Computed values

Sr3Te2Br2 (R-3m)
functional: HSE06
computed smallest direct gap: 3.84 eV

rhombohedral Bi2Te3 (R-3m)
functional: HSE06
computed smallest direct gap: 0.91 eV
measured: smallest direct gap 0.18 eV

Ta2Fe3GaAs (R3m)
functional: HSE06
computed smallest direct gap: 1.67 eV

BaSm2PdO5 (P4/mbm)
functional: HSE06
remark: 4f levels left out
computed smallest direct gap: 4.13 eV

Ba3B2Te6 (R-3c)
functional: HSE06
computed smallest direct gap: 2.48 eV
computed band gap with SOC: 2.22 eV
calculated density: 4.82 g/cm^3
formation energy with respect to competing phases: 201 meV per atom

Ag32O16N15S8Cl (P1)
functional: r²SCANh
computed smallest direct gap: 1.76 eV
calculated density: 6.31 g/cm^3

Zn2Cd2MgSe5 (I-4m2)
functional: HSE06
computed smallest direct gap: 2.09 eV
computed band gap with SOC: 1.96 eV

CmBN2 (R-3c)
functional: HSE06
computed smallest direct gap: 3.40 eV
computed band gap with SOC: 3.17 eV

Al3LuC3 (R3m)
functional: HSE06
computed smallest direct gap: 1.90 eV
computed band gap with SOC: 0.82 eV

Li3Mg2Be2Al3S10 (I-42d)
functional: HSE06
computed smallest direct gap: 4.41 eV

Ga2SiO5 (Pnnm)
functional: HSE06
computed smallest direct gap: 5.40 eV
computed band gap with SOC: 5.40 eV

CdMgTe2 (I-42d)
functional: HSE06
computed smallest direct gap: 2.45 eV

orthorhombic Mo2ZrO8
functional: HSE06
computed smallest direct gap: 4.78 eV
computed band gap with SOC: 4.63 eV

VGaO4 (P-1)
functional: HSE06
computed smallest direct gap: 4.78 eV

MgYLa2SiN5 (P-1)
functional: HSE06
computed smallest direct gap: 1.91 eV
computed band gap with SOC: 1.16 eV

Nb4Mg5O15 (P1)
functional: r²SCAN
computed smallest direct gap: 3.77 eV